Calculated properties

We ran r2SCAN on orthorhombic HfCoSi2 [Immm] and found that its ρ × λ (worst axis) is 34.5 ×10⁻¹⁶ Ω m². When orthorhombic HfAu5 [Cmmm] is calculated with r2SCAN, the ρ × λ (worst axis) is 18.3 ×10⁻¹⁶ Ω m². When tetragonal Sr2NiPd4Sn3 [P-4m2] is calculated with r2SCAN, the ρ × λ (worst axis) is 50.4 ×10⁻¹⁶ Ω m². We ran r2SCAN on FeCoNiIr [Pmmm] and found that its ρ × λ (worst axis) is 7.09 ×10⁻¹⁶ Ω m² and its degree of spin polarization of the current is 22 %. When orthorhombic Mg3Ag3Zn2 [Immm] is calculated with r2SCAN, the ρ × λ (worst axis) is 11.7 ×10⁻¹⁶ Ω m². We ran r2SCAN on monoclinic Sr2ZnNbO6 [C2/m] and found that its ρ × λ (worst axis) is 34.6 ×10⁻¹⁶ Ω m² and its degree of spin polarization of the current is -99 %. We ran r2SCAN on rhombohedral NaPb2RhO6 [R3] and found that its ρ × λ (worst axis) is 80.1 ×10⁻¹⁶ Ω m². We ran r2SCAN on tetragonal Sc2MoRh9 [P4/mmm] and found that its ρ × λ (worst axis) is 11.8 ×10⁻¹⁶ Ω m².